First-principles data

PdTi$_{2}$ (No. 69) / r2SCAN / density of states within about 0.4 eV of the Fermi level: 0.696 states/eV per atom / highest zone-centre vibration of the computed cell: 320.3 cm⁻¹
Ge$_{7}$Pb$_{4}$Sn (No. 156) / r2SCAN+rVV10 (remark: doubtful) / density of states within about 0.4 eV of the Fermi level: 0.231 states/eV per atom
TiMo3Si2C6 (P3m1), +1.5% uniaxial strain along [0001] / r2SCAN / density of states within about 0.4 eV of the Fermi level: 0.415 states/eV per atom / energy relative to the unstrained cell: 2.817 meV/atom / uniaxial stress, positive in tension: 4.820 GPa
PdIn (R-3m) / r2SCAN / density of states within about 0.4 eV of the Fermi level: 0.325 states/eV per atom
In$_{3}$Ni$_{2}$Sn$_{3}$Sr$_{2}$ (No. 5) / HSE06 / density of states within about 0.4 eV of the Fermi level: 0.336 states/eV per atom / energy of mixing from SrNiSn3 and SrNiIn3 in the I4mm structure: -19.25 meV/atom
Cd$_{3}$Se$_{2}$Sn$_{3}$Te$_{4}$ (No. 12), at the lattice parameters of Pb$_{3}$Sn$_{3}$Se$_{2}$Te$_{4}$ / optB86b-vdW / density of states within about 0.4 eV of the Fermi level: 0.172 states/eV per atom
Nb$_{2}$Se$_{3}$Te$_{5}$W$_{2}$ (No. 6) / optB88-vdW / density of states within about 0.4 eV of the Fermi level: 0.499 states/eV per atom
Nb2Ta3V (R-3m) / PBEsol / density of states within about 0.4 eV of the Fermi level: 1.157 states/eV per atom / shear modulus (Hill average): 53.78 GPa / Young's modulus (Hill average): 147.8 GPa / highest zone-centre vibration of the computed cell: 327.6 cm⁻¹ / energy of mixing from NbV2 and NbTa2 in the Fd-3m structure: 3.559 meV/atom / Poisson's ratio (Hill average): 0.374
HfMo$_{4}$Zr (No. 216) / SG4 / density of states within about 0.4 eV of the Fermi level: 0.591 states/eV per atom
NbMoSi4C6 (Pmm2) / HSE06 / density of states within about 0.4 eV of the Fermi level: 0.200 states/eV per atom
AgAuIr$_{2}$Sn$_{8}$ (No. 139) / PBEsol / density of states within about 0.4 eV of the Fermi level: 0.431 states/eV per atom
N$_{3}$Ru$_{2}$Zr (No. 123) / HSE06 / density of states within about 0.4 eV of the Fermi level: 0.283 states/eV per atom / spin polarisation near the Fermi level: -43.16 % / largest spin moment on one atom: 1.202 μB
Pt$_{4}$Ti (No. 87) / HSE06 / density of states within about 0.4 eV of the Fermi level: 0.823 states/eV per atom / shear modulus (Hill average): 81.09 GPa / Young's modulus (Hill average): 220.0 GPa / elastic constant C11: 363.8 GPa / elastic constant C12: 185.6 GPa / elastic constant C13: 218.8 GPa
Al6N4PAs (P3m1), on the lattice of Ga6N4PAs / PBEsol / density of states within about 0.4 eV of the Fermi level: 0.123 states/eV per atom
Al$_{3}$CW$_{8}$ (No. 89) / rev-vdW-DF2 / density of states within about 0.4 eV of the Fermi level: 0.637 states/eV per atom
Ga$_{5}$O$_{4}$Y$_{3}$ (No. 5) / HSEsol / density of states within about 0.4 eV of the Fermi level: 0.224 states/eV per atom